amorphous In-Ga-O with In:Ga = 1:2, In atom (bonded to 5 O; 3.19 Å from the defect) at an O vacancy holding one H (charge -1; as H on metal; the missing O was bonded to 3 Ga; nearest metals Ga at 1.6 Å, Ga at 2.1 Å, Ga at 2.9 Å, In at 3.1 Å and In at 3.4 Å) | r2SCAN (remark: such values missed their lab check, which had only other elements; a learned potential made the glass; metals trap two of the electrons, and in HSE06 such forms are almost never as stable as charge +1; includes a lasting rearrangement of the glass) | ¹¹⁵In quadrupole coupling C_Q (eQV_zz/h) 278 MHz | EFG asymmetry parameter η 0.56
amorphous In-Ga-Zn oxide (In:Ga:Zn = 10:1:1), In atom (bonded to 5 O; 3.58 Å from the defect) at an O vacancy holding one H (charge +1; as H on metal; the missing O was bonded to 2 Ga and 1 Zn; nearest metals Ga at 1.8 Å, Zn at 1.9 Å, Ga at 2.8 Å, Ga at 3.2 Å and In at 3.5 Å) | LAK on r2SCAN geometries (remark: such values missed their lab check, which had only other elements; a learned potential made the glass) | ¹¹⁵In quadrupole coupling C_Q (eQV_zz/h) -316 MHz